LDA+SOC run on GeSeU (I4/mmm) finished: total magnetic moment per atom = 0.4 Bohr magnetons per atom
WC run on AgZn5 (P4/mmm) finished: D(E) averaged from about 0.2 eV below to about 0.2 eV above EF = 0.271 states/eV per atom
SevenNet-l3i5 (machine-learned potential) run on Al2NiRu4Ti (R-3m) finished: formation energy = -0.5 eV atom⁻¹
PET-OMat-S (machine-learned potential) run on Sr2La2ZnW2O12 (R-3m) finished: lowest optical phonon frequency at Γ (imaginary shown as negative) = -194.8 cm^-1
GW (G0W0@PBE) run on SSeTi (I212121), +1% uniaxial deformation along [010] finished: computed E_gap = 2.2 eV
LDA run on NiPd (Cmcm), nonmagnetic calculation (remark: doubtful: it includes the strain energy of another functional's geometry) finished: E − E(FM start) = 59.81 meV per Ni atom
SevenNet-l3i5 (machine-learned potential) run on CdCu2In2Se5 (Cm), +1.6% (001) biaxial strain finished: cell volume per atom = 27 A^3/atom
r2SCAN run on rocksalt CV finished: formation energy = -0.6 eV atom⁻¹ [measured: formation enthalpy = -101.78 kJ/mol (298 K)]
PBEsol run on AlBi2Ga (Pmm2), +3% (001) biaxial strain (remark: doubtful) finished: strain energy per atom = 10.16 meV per atom
PET-OMat-S (machine-learned potential) run on La3Pt7Pd2 (R-3m) finished: G_VRH = 53.20 GPa, VRH-averaged elastic modulus E = 141.7 GPa, C11 = 231.3 GPa, C12 = 110.9 GPa, C13 = 91.49 GPa, C33 = 219.0 GPa
LDA run on Zr2TiTaS8 (P-3m1) finished: D(E) averaged from about 0.4 eV below to about 0.4 eV above EF = 0.305 states/eV per atom
r2SCAN run on YNiAlGa (Cmc21) finished: cell volume per atom = 17 A^3/atom